| crystal | space group | system | theory | remark | defect formation enthalpy ΔHf [eV] |
|---|---|---|---|---|---|
| Zr2AuAg | P4mm | neutral Zr-on-Ag antisite, 32-atom cell, from the pure elements | r²SCAN | - | 1.21 |
| ordered NbW0.5Mo0.5 | P4/mmm, No. 123 | neutral W-on-Mo antisite, 32 atoms per supercell, pure elements as reference | r²SCAN+SOC | - | 0.23 |
| PtNiAgO4 | Imma, No. 74 | neutral Ag vacancy, 28 atoms per supercell, pure elements as reference | r²SCAN | - | 1.15 |
| Al2MgSe4 | P-42m, No. 111 | neutral Se-on-Mg antisite, 28 atoms per supercell, pure elements as reference | HSE | doubtful: it includes the strain energy of another functional's geometry | 4.26 |
| Zr2Nb2C3 | R3m | neutral C vacancy (site 3 of 3), 28-atom cell, from the pure elements | GGA-PBEsol | - | 1.74 |
| PrCsS2 | P6_3/mmc, No. 194 | neutral Cs vacancy, 32 atoms per supercell, pure elements as reference | GGA-PBEsol | - | 1.78 |
| GaAg6Au5 | C2/m, No. 12 | neutral Ag-on-Au antisite (next to 6 Ag, 4 Au and 2 Ga), 36 atoms per supercell, pure elements as reference | r²SCAN+D3(BJ) | - | 0.03 |
| TiAl2PbO6 | C2/c, No. 15 | neutral H interstitial, 40 atoms per supercell, pure elements as reference | DFT-LDA | doubtful: it includes the strain energy of another functional's geometry | 1.09 |
| ordered MgPbSe1.5Te0.5 | P1, No. 1 | neutral Mg-on-Pb antisite (next to 5 Se and 1 Te), 32 atoms per supercell, pure elements as reference | HSE | doubtful: it includes the strain energy of another functional's geometry | -1.29 |
| CuBa2O2F2 | I4/mmm, No. 139 | neutral O self-interstitial, 35 atoms per supercell, pure elements as reference | HSE | doubtful: it includes the strain energy of another functional's geometry | 1.05 |
| ordered InTe0.375Se0.5S0.125 | P3m1, No. 156 | neutral Te vacancy (site 3 of 3), 48 atoms per supercell, pure elements as reference | r²SCAN+rVV10+SOC | doubtful: it includes the strain energy of another functional's geometry | 1.81 |
| Bi2AgPtO6 | R3, No. 146 | neutral H interstitial, 30 atoms per supercell, pure elements as reference | HSE | doubtful: it includes the strain energy of another functional's geometry | -1.33 |